First-principles data

Hf2Pt2GaBi in Pmm2, orthorhombic / DFT (PBEsol) / energy relative to the I-42d order 28.40 meV/atom
CuAlTe2 in Pmm2, orthorhombic / DFT (PBEsol) / energy relative to the I-42d order 6.673 meV/atom
AgAlSe2 in Cm, monoclinic / PET-OMat-S (machine-learned potential) / energy relative to the I-42d order 157.1 meV/atom
CuGaO2 in C2, monoclinic, C2 order / r²SCAN-L (remark: doubtful: it includes the strain energy of another functional's geometry) / energy relative to the I-42d order 53.72 meV/atom
CdGeP2 in Amm2, orthorhombic / rev-vdW-DF2 (remark: doubtful: it includes the strain energy of another functional's geometry) / energy relative to the I-42d order 110.5 meV/atom
In2SnS in Pmm2 / SevenNet-0 (machine-learned potential) (remark: doubtful: it relaxed to a cell whose proportions differ from the given one's by over 8%) / energy relative to the I-42d order 4.458 meV/atom
Al2PSb in Ama2, orthorhombic / DFT (PBEsol) / energy relative to the I-42d order 27.42 meV/atom
CuAsN2 in Fdd2, orthorhombic, I-4 order / rev-vdW-DF2 (remark: doubtful: it includes the strain energy of another functional's geometry) / energy relative to the I-42d order -0.020 meV/atom